DFT results

Compound; Symmetry; System; Theory; Result
AlLiO2; P6_3/mmc, no. 194; at a pressure of 12 GPa; M05-2X; calculated direct gap Eg,dir 9.062 eV
HgAuTi4C2; P-6m2, no. 187; -; MS-B86bl; electronic density of states near the Fermi level (within about 0.2 eV) 0.622 states/eV per atom
MnTiAs; P-62m, no. 189; moments aligned in the same direction; LDA; calculated energy band gap 0.00 eV
NiCd2O3; P-3m1, no. 164; ++−− spin pattern; PBEsol; net spin moment 0.00 μ_B/atom
TaGe; P2_13, no. 198; -; MVS; electronic density of states near the Fermi level (within about 0.2 eV) 0.258 states/eV per atom
CuCo3Zr8; C222, no. 21; +1% (010) biaxial strain; EAM (force field); "strain energy 2.201 meV per atom; average in-plane stress (σxx + σyy)/2 (tensile > 0) 1.893 GPa"
1T-VSe2; -; at a pressure of 0.5 GPa; r²SCAN+rVV10; net spin moment 0.36 μ_B/atom
pyrochlore Bi2Sn2O7; Fd-3m; -2% biaxial strain in the (110) plane; PBEsol; CBM effective mass 0.38 mₑ